Calculated properties

Within DFT-r2SCAN, a (010)-oriented surface of titanium vanadium silicide TiVSi₄ (Amm2, orthorhombic) (3.5 Å film) is found to have a surface energy per unit area of 2.15 J/m².